First-principles data

| Formula | Space group | System | Theory | Remark | Result |
|---|---|---|---|---|---|
| hexagonal lanthana | No. 164 | N_O, charge 0, spin 1/2, on the O site with 6 La at a mean 2.73 Å, about D3d symmetry, nucleus: O with 4 La at 2.37 to 2.43 Å, 3.14 Å from the atom with the most spin, mean of 6 alike | r2SCAN on HSE06 geometries | - | e²qQ/h for ¹⁷O -0.28 MHz; Voronoi spin population of the atom 0.007 electrons |
| amorphous TiO2 with 4.1 OH per nm² | - | reaction O-[C6H11]* + Ru(EtCp)2 → O-Ru(EtCp)* + [C6H11]EtCp (Ru(EtCp)2 = bis(ethylcyclopentadienyl)ruthenium) at a full inhibitor layer of 3-hexyne (bound by hexyne + H* → C6H11*; 2.7 per nm²), less one molecule per cell,, 1.46 nm² cell, gas at 10 Pa | transition-state theory on r2SCAN+rVV10 | not checked against measurements; an unconfirmed saddle; one patch of a glass that a learned potential made; with estimated vibrations | log10 of the net rate per site in s⁻¹ at 150 °C, ignoring competing reactions -19.0; log10 of the net rate per site in s⁻¹ at 250 °C, ignoring competing reactions -15.1; log10 of the net rate per site in s⁻¹ at 350 °C, ignoring competing reactions -12.5 |
| gaseous P(NH2)2 | - | name: diamidophosphorus | ωB97M-V//ωB97X-D3(BJ) | not checked against measurements | vertical ionisation energy (VIE) 6.68 eV; adiabatic ionisation potential (AIP) 5.92 eV; EA (adiabatic) 0.32 eV; vertical detachment energy of the anion 0.76 eV |
| a single Ru adatom on two layers of pseudomorphic Pd on Mo(110) | - | - | r2SCAN+rVV10 | the adatom is metastable, as it's lower once it enters or rearranges the surface; the adatom is partly embedded, or the surface buckles under it; probably depends on the cell's size; the added element's arrangement is assumed | nearest Pd neighbor distance at the minimum-energy binding site 2.46 angstrom; vertical adatom height in the most favourable adsorption site, referenced to the clean surface's outermost atom 1.52 angstrom; atoms-in-molecules (AIM) charge at the lowest-energy site 0.42 e; absolute Hirshfeld spin moment of the adatom at its most stable site 2.96 Bohr magnetons |
| single Rh adatom at an A-type step on Rh(111) with 50% Zn in the edge row, at every other site | - | - | RPBE | the added element's arrangement is assumed | adatom energy at the step bottom relative to the terrace -1.010 eV |
| a-InGaZnO₄ (cooling rate 270 K/ps) | - | O atom (bonded to 1 In and 3 Zn; 3.00 Å from the defect) at interstitial H (charge -1; as H on metal; nearest metals Ga at 1.6 Å, Zn at 2.3 Å, Zn at 2.5 Å, In at 3.1 Å and Ga at 3.1 Å) | LAK on r2SCAN geometries | such values missed their lab check; a learned potential made the glass; usually not the lowest form at this charge | oxygen-17 quadrupolar coupling C_Q 2.22 MHz |
| CuS₂ (copper disulfide) | No. 58 | - | RPBE | not checked against measurements | ballistic conductance per unit area across the (001) plane 0.557 ×10¹⁵ S/m²; ballistic conductance per unit area across the (100) plane 0.680 ×10¹⁵ S/m²; ballistic conductance per unit area across the (010) plane 0.472 ×10¹⁵ S/m²; ballistic conductance per unit area across the (110) plane 0.637 ×10¹⁵ S/m²; ballistic conductance per unit area across the (101) plane 0.590 ×10¹⁵ S/m²; ballistic conductance per unit area across the (011) plane 0.557 ×10¹⁵ S/m² |
| ZnF2(110) | - | top Zn atom (originally bonded to 5 F) carrying 1 Br (the surface has 1 F fewer), 1.65 nm² cell | r2SCAN+rVV10 | - | Bader charge of the Zn atom 1.45 e; outward displacement of the Zn atom 0.09 angstrom; minimum bond length of the Zn atom to the surface 2.04 angstrom; number of remaining Zn–surface bonds 5 |